Calculated properties

Within HSE, neutral H in an interstitial position in YW4O12 (No. 139) (34-atom cell) (remark: doubtful: a missing or small moment may come from starting with too little spin, or none) is found to have a N(E) within ~0.4 eV of EF of 0.225 states/eV per atom.
Within r2SCAN+rVV10, a W-for-Zr substitution in Co2ZrSi2 (No. 139) (1 in 5) is found to have a N(E) within ~0.4 eV of EF of 0.496 states/eV per atom.
Within r²SCAN, the neutral Mn self-interstitial in Mg14MnBi (No. 187) (32-atom cell) is found to have a N(E) within ~0.4 eV of EF of 0.448 states/eV per atom, a spin polarization near the Fermi level of -19.80 %, a M_tot per cell of 11.37 μ_B and a largest atomic spin magnetic moment of 4.337 μ_B.
Neutral S in an interstitial position in BaSi2 (No. 191) (36-atom cell) was studied in r2SCAN+SOC, where its N(E) within ~0.4 eV of EF equals 0.499 states/eV per atom.
Within HSE, ScZr2Au6 (No. 12) is found to have a N(E) within ~0.4 eV of EF of 0.314 states/eV per atom.
Within HSE, F substituting for O (site 3 of 3) in Ca3Cu2O5 (Immm) (10% F) (remark: doubtful: the average over energy may be far from the value at the Fermi level itself, and can even change the other way) is found to have a N(E) within ~0.4 eV of EF of 0.149 states/eV per atom.
Within HSE, the neutral Pt vacancy (site 2 of 2) in Ba2Pt3 (No. 15) (30-atom cell) is found to have a N(E) within ~0.4 eV of EF of 0.266 states/eV per atom.
Within r2SCAN+SOC, neutral Ti on the Mo site (site 4 of 4) in TiNbMo6 (No. 38) (32-atom cell) is found to have a N(E) within ~0.4 eV of EF of 0.677 states/eV per atom.